First-principles data

With r2SCAN on HSE06 geometries, we obtain for Li on Ga's site in wurtzite GaN in P63mc (charge 0, spin 1, about Cs symmetry, nucleus: Ga with 4 N at 1.92 to 1.96 Å, 1.96 Å from the atom with the most spin, mean of 3 alike) (remark: the isotropic part lacks core polarization; in a test radical the isotropic part was over 25% off the all-electron value) an isotropic ⁶⁹Ga hyperfine coupling a of -46.8 MHz and an axial ⁶⁹Ga hyperfine coupling b (A∥ = a + 2b) of 0.77 MHz.
Calculations on the point defect F_i in InGaZnO4 in #10 (Ga and Zn ordered in rows, charge 0, spin 1/2, about Cs symmetry, nucleus: Ga with 5 O at 1.94 to 2.11 Å and 1 F at 2.03 Å, 4.26 Å from the atom with the most spin) with r2SCAN on HSE06 geometries (remark: the isotropic part lacks core polarization; in a test radical the isotropic part was over 25% off the all-electron value) yield an isotropic ⁶⁹Ga hyperfine coupling a of -9.12 MHz and an axial ⁶⁹Ga hyperfine coupling b (A∥ = a + 2b) of 0.53 MHz.
Calculations on the N_O–N_O center in monoclinic Ga2O3 (charge +1, spin 1/2, on the O site with 3 Ga at a mean 1.87 Å and the O site with 3 Ga at a mean 1.87 Å, about C2h symmetry, nucleus: Ga with 5 O at 1.90 to 2.08 Å and 1 N at 2.30 Å, 2.3 Å from the atom with the most spin, mean of 2 alike) with PBEsol on HSE06 geometries (remark: this charge is never the stable one; the isotropic part lacks core polarization) yield an isotropic ⁶⁹Ga hyperfine coupling a of 105 MHz and an axial ⁶⁹Ga hyperfine coupling b (A∥ = a + 2b) of 11.0 MHz.
With HSE06, we obtain for a vacancy of As next to a vacancy of Ga in zinc-blende GaAs in F-43m (charge -1, spin 1/2, about Cs symmetry, nucleus: Ga with 4 As at 2.46 Å, 4.03 Å from the atom with the most spin, mean of 2 alike) (remark: this charge is never the stable one; the isotropic part lacks core polarization) an isotropic ⁶⁹Ga hyperfine coupling a of 78.5 MHz and an axial ⁶⁹Ga hyperfine coupling b (A∥ = a + 2b) of 4.59 MHz.